DFT results

## thermal ALD of Ni2Si on Ni-terminated δ-Ni2Si(100) (axes b < a < c) from Ni(CH2CHCH2)Cp, then SiHCl3, then H2, doses: 10 Pa for 2 s then 100 Pa for 10 s then 100 Pa for 10 s, with 5 s purges
a mean-field microkinetic model on rev-vdW-DF2 (worse than guessing on published processes) results
remark: this model missed its lab check; growth from the precursor alone may be false; the precursor already loosens a ligand as it lands; the model has no sink for the precursor's carbon, so any that stays limits growth; some by-products' volatility is assumed; self-limited growth; not yet steady
net Ni growth per cycle (100 °C): 1.1 atoms/nm²
net Si growth per cycle (100 °C): 0.49 atoms/nm²